Simulation summary

| formula | functional | ideal work of separation [J/m²] | closest atomic contact across the interface [Å] | work function difference (Al minus HfMo2) [eV] |
|---|---|---|---|---|
| Al(100) (Fm-3m)/HfMo2(111) (Fd-3m) junction, fit 4 | r2SCAN+rVV10 | 4.52 | 2.61 | -0.358 |